When a defect pair of an interstitial H atom and N substituting for O in sapphire (Al$_{2}$O$_{3}$) (charge +1, spin 1/2, about C1 symmetry) is calculated with HSE06 hybrid DFT, the total aluminum spin population is 0.02 electrons, the total hydrogen spin population is 0.03 electrons, the total nitrogen spin population is 0.66 electrons and the total oxygen spin population is 0.28 electrons.